Calculated properties

Calculations on the (11-20) surface of TlCdAsBr6 in P312 (13.9 Å film) with HISS+SOC yield a calculated band gap E_g of 3.92 eV.
With r²SCAN+rVV10, we obtain for hexagonal Cu3 La2 Si1(10-10) surface in P6_3/mmc (film 14.3 angstroms in thickness) a calculated band gap E_g of 0.00 eV.